When 3C-SiC (F-43m) containing 1.5×10²¹ cm⁻³ of substitutional B_C (3.12% of the C sublattice) (periodically repeated neutral dopants, lattice constants fixed at the undoped r2SCAN values, no SOC) is calculated with TASK on r2SCAN geometries (remark: not checked against measurements; its carriers are neither clearly free nor bound), the shift upon doping of the lowest component of the split minority-spin CBM is 0.060 eV, the spectral weight w of the lowest-lying sublevel of the minority-spin conduction-band edge is 67 %, the dopant-induced shift ΔE of the second-lowest sublevel of the minority-spin conduction-band edge is 0.103 eV and the 2nd-lowest E_c sublevel spectral weight (minority spin) is 33 %.
When Si (Fd-3m) doped with 0.463 at.% substitutional Bi (2.3×10²⁰ cm⁻³) (periodically repeated neutral dopants, lattice constants fixed at the undoped r2SCAN values, no SOC) is calculated with TASK on r2SCAN geometries (remark: not checked against measurements), the E(lowest split CBM level, doped) − E_CBM(undoped) is -0.066 eV, the spectral weight of the lowest sublevel of the split CBM is 46 %, the doping-induced shift of the second-lowest level of the split conduction band edge is -0.014 eV and the CB-edge spectral weight in the 2nd-lowest split level is 50 %.
We ran r²SCAN on beta-Ga2O3 (C2/m) containing 1.6×10²¹ niobium atoms per cubic centimeter in place of 4.17% of its gallium atoms (periodic neutral impurity centers of C_1h symmetry, 6 O in the first coordination shell, pristine r2SCAN lattice vectors, non-SOC calculation) (remark: not checked against measurements; dopant states pin the Fermi level, so the carrier count is an estimate) and found that its energy change from undoped to doped crystal for the lowest majority-spin sublevel of the conduction band minimum is 0.047 eV, its spectral weight carried by the lowest component of the split majority-spin conduction band edge is 72 %, its ΔE on doping (2nd-lowest sublevel of the split CB edge, majority spin) is 0.217 eV and its spectral weight of the second-lowest level into which the conduction band edge splits (majority spin) is 24 %.
We ran HSE06 on r2SCAN geometries on Si (Fd-3m) doped with 1.85 at.% substitutional Te (9.2×10²⁰ cm⁻³) (periodically repeated neutral dopants, lattice constants fixed at the undoped r2SCAN values, no SOC) (remark: not checked against measurements) and found that its E(lowest split CBM level, doped) − E_CBM(undoped) is -0.206 eV, its spectral weight of the lowest sublevel of the split CBM is 83 %, its doping-induced shift of the second-lowest level of the split conduction band edge is 0.150 eV and its CB-edge spectral weight in the 2nd-lowest split level is 12 %.
When Ge (Fd-3m) doped with 1.56 at.% substitutional N (6.8×10²⁰ cm⁻³) (neutral dopants on a regular lattice, r2SCAN cell of the dopant-free crystal, SOC off, L valley used for the CBM) is calculated with TASK on r2SCAN geometries (remark: not checked against measurements; the conduction band edge is ill-defined), the E(lowest split CBM level, doped) − E_CBM(undoped) is -1.281 eV, the spectral weight of the lowest sublevel of the split CBM is 8 %, the doping-induced shift of the second-lowest level of the split conduction band edge is -0.071 eV, the CB-edge spectral weight in the 2nd-lowest split level is 68 %, the dopant-induced energy shift of the third-lowest level arising from conduction-band-edge splitting is 0.000 eV and the spectral weight of the third-lowest level into which the conduction band edge splits is 11 %.
We ran TASK on r2SCAN geometries on 4H-SiC (P63mc) at a substitutional N doping level of 3.8×10²⁰/cm³ (0.781% of C lattice sites) (periodically repeated neutral dopants, h site coordinated by 4 Si, r2SCAN lattice constants of the pristine host, site symmetry 3m, no SOC) (remark: not checked against measurements; another form is close in energy, and other methods may prefer it) and found that its E(lowest split CBM level, doped) − E_CBM(undoped) is -0.060 eV, its spectral weight of the lowest sublevel of the split CBM is 30 %, its doping-induced shift of the second-lowest level of the split conduction band edge is -0.017 eV and its CB-edge spectral weight in the 2nd-lowest split level is 66 %.
We ran r²SCAN on Ge (Fd-3m) doped with 0.463 at.% substitutional As (2.0×10²⁰ cm⁻³) (neutral dopants on a regular lattice, r2SCAN cell of the dopant-free crystal, SOC off, L valley used for the CBM) (remark: not checked against measurements) and found that its E(lowest split CBM level, doped) − E_CBM(undoped) is -0.100 eV, its spectral weight of the lowest sublevel of the split CBM is 23 %, its doping-induced shift of the second-lowest level of the split conduction band edge is -0.016 eV and its CB-edge spectral weight in the 2nd-lowest split level is 75 %.
We ran r2SCAN on r2SCAN+rVV10 geometries on N-substituted 2H-WSe2 (P63/mmc, 2.08% of Se replaced, N_N = 6.7×10²⁰ cm⁻³) (periodically doped bulk layered solid, neutral dopants, cell held at the pristine r2SCAN+rVV10 size and shape, no spin-orbit interaction) (remark: not checked against measurements; its carriers are neither clearly free nor bound) and found that its shift upon doping of the lowest component of the split minority-spin CBM is 0.025 eV, its spectral weight w of the lowest-lying sublevel of the minority-spin conduction-band edge is 60 %, its dopant-induced shift ΔE of the second-lowest sublevel of the minority-spin conduction-band edge is 0.110 eV, its 2nd-lowest E_c sublevel spectral weight (minority spin) is 21 %, its shift on doping of the third-lowest level into which the conduction band edge splits (minority spin) is 0.271 eV and its spectral weight of the third-lowest level into which the conduction band edge splits (minority spin) is 12 %.